Calculated properties

Task: estimate the result of a mean-field microkinetic model on RPBE//rev-vdW-DF2 (worse than guessing on published processes) for W growth on W(110) by thermal ALD, half-cycle A: WOF4, half-cycle B: (CH3)3CNH2 (doses: 10 Pa for 2 s then 100 Pa for 10 s, with 5 s purges) (remark: this model missed its lab check; saturation is unsure, as dense layers rebuild the surface; etching; that may be false, as this functional puts deposition too far uphill; etching may be this functional's error).
Answer: net W growth per cycle (400 °C) -0.23 atoms/nm²